Computed values

NbN [P-6m2], Pt impurity, rich limits set by the pure elements or spontaneous vacancies, ignoring other compounds
functional: RPBE on r2SCAN geometries
remark: the same calculation in r2SCAN missed its lab check
equilibrium activation energy for diffusion by the Nb vacancy mechanism, relative to its most stable site (Nb-rich limit): 5.11 eV
equilibrium activation energy Q for diffusion via N vacancies in the Nb-rich limit, measured from its lowest-energy site: 6.37 eV
equilibrium activation energy Q for diffusion via Nb vacancies in the N-rich limit, measured from its lowest-energy site: 3.20 eV
equilibrium activation energy for diffusion by the N vacancy mechanism, relative to its most stable site (N-rich limit): 12.10 eV